First-principles data

compound	symmetry	case	method	remark	result	measured
Hf3Ti3C2N3	Cm, monoclinic	-	r2SCAN meta-GGA	-	compression modulus 224 GPa	-
ordered Bi2Te0.5Se2.5	P2/m, monoclinic	-	r2SCAN+rVV10	-	density ρ 7.52 g/cm³; E_hull (compound itself excluded from the hull) 28 meV per atom; atomisation energy per atom 3.01 eV/atom	-
TiSi2O6	Cc, monoclinic	-	r2SCAN meta-GGA	-	density ρ 2.55 g/cm³; E_hull (compound itself excluded from the hull) 63 meV per atom; atomisation energy per atom 6.51 eV/atom	-
LiMgPdSn-type TiFeCoAl	-	-	r2SCAN meta-GGA	-	average volume per atom 12 Å^3/atom	-
CaMgInSiAs	P3m1, trigonal	-	HSE06 hybrid DFT	-	theoretical band gap 0.9 eV	-
BiAu17Al18S36	Amm2	-	B3LYP	-	density ρ 5.85 g/cm³; E_hull (compound itself excluded from the hull) 67 meV per atom	-
SrCu2GeSe4	I222, orthorhombic	-	r2SCAN+rVV10	-	formation enthalpy -0.8 eV/atom	-
Sr3SnTe4	R3m, rhombohedral	-	HSE06 hybrid DFT	-	theoretical E_g (direct) 1.18 eV; theoretical E_g^SOC 1.05 eV	-
o-trizirconium tetranitride	-	-	r2SCAN meta-GGA	-	density ρ 6.30 g/cm³; E_hull (compound itself excluded from the hull) -28 meV per atom; atomisation energy per atom 6.98 eV/atom	Zr3N4 (phase not stated): density 5.9 g/cm³
AgTaMoS4	Cmcm, orthorhombic	pair: Mo Ta	a learned potential	-	ML-potential energy change for the most favourable interchange of two atoms (ML-relaxed cells, not DFT-relaxed) 0.11 eV; machine-learned potential energy difference, lowest competing ordering minus the given structure, in cells relaxed by that potential and not by DFT (smallest cells, or any size if clearly below that structure) 0.0 meV per atom	-
YHfN2	P4/mmm, tetragonal	-	r2SCAN meta-GGA	-	density ρ 9.49 g/cm³; E_hull (compound itself excluded from the hull) 108 meV per atom; atomisation energy per atom 6.89 eV/atom; D(E_F) 0.20 per eV per atom	-
GeO2	P63/mmc	-	HSE06+D3	-	net spin moment 0.0 Bohr magnetons per atom	-
Cs2K2Mg3F10	Cmce	-	r2SCAN+rVV10	-	net spin moment 0.0 Bohr magnetons per atom	-
Ag3Be6O6(BO3)	P-62m, hexagonal	-	HSE06 hybrid DFT	-	average volume per atom 9 Å^3/atom	-
W2Ni2Pd3	Immm	-	r2SCAN meta-GGA	-	average volume per atom 14 Å^3/atom	-
Hf3WMo(PO4)6	R3, rhombohedral	-	r2SCANh	-	average volume per atom 14 Å^3/atom	-
Fe3AlSi2	P6/mmm	-	r2SCAN meta-GGA	-	largest site-resolved magnetic moment 1.96 Bohr magnetons; magnetic polarization J 0.00 T; abs((N_↑ − N_↓)/(N_↑ + N_↓)) at E_F 0.00 %; energy change from FM to the most stable non-FM ordering -37.6 meV per magnetic atom	-
Tl6W2TeO18	P21	-	r2SCAN+rVV10	-	elastic shear modulus 32 GPa; E-modulus 88 GPa	-
NaBaAlWO6(210)	F-43m, cubic	-	r2SCAN meta-GGA	-	specific surface energy 1.2 J m-2	-
Zn2InNbN4	I-42m, tetragonal	-	r2SCAN+rVV10	-	net spin moment 0.0 Bohr magnetons per atom	-
MgCr2Pd5Pt4	P4/mmm, tetragonal	-	HSE06 hybrid DFT	-	theoretical band gap 0.0 eV	-
R-diniobium pentoxide(001)	-	-	HSE06, as a correction to r2SCAN+rVV10	-	HSE06 ionisation potential (IP) 9.37 eV; HSE06 electron affinity 5.76 eV	Nb2O5 (phase not stated): ionisation energy 7.79 eV, electron affinity 4.25 eV
TiPt5Si	P4/mmm, tetragonal	pair: Pt Ti	PET-MAD, in a cluster expansion on structures that the potential relaxed and DFT didn't	or higher	order–disorder transition temperature from an MLIP-based cluster expansion 4000 K; temperature of complete disorder from a cluster expansion fitted to a machine-learned potential 4000 K	-
Sc3CO2	Fddd	-	r2SCAN meta-GGA	-	elastic shear modulus 134 GPa; E-modulus 322 GPa	-